Ge3N4 in P31c
functional: DFT-PBEsol
CBM effective mass: 0.26 m_0

TaNbN2 in P3m1, #156
functional: PET-MAD-S 1.6 (machine-learned potential)
lowest optical-branch frequency at the BZ center (negative for an imaginary mode): 107.8 1/cm

Mg7ZnO8 in P2/m, +1.2% shear strain between [100] and [010]
functional: DFT-PBEsol
CBM effective mass: 0.34 m_0

CoNiCu in P3m1, #156
functional: EAM (force field)
cell volume per atom: 11.3 A^3/atom